{"formula": "In3GaP2As2", "sg": "Cm", "case": "(001)-plane biaxial strain: +4.5%", "xc": "PET-OMAD-S (machine-learned potential)", "energy relative to the unstrained structure [meV per atom]": 30.12, "average in-plane stress (tensile positive) [GPa]": 4.007}
{"formula": "In4SbBi3", "sg": "Pmma", "case": "shear strain of +2.25% between the [100] and [001] directions", "xc": "PET-OMat-S (machine-learned potential)", "energy relative to the unstrained structure [meV per atom]": 0.942, "shearing stress [GPa]": 0.419}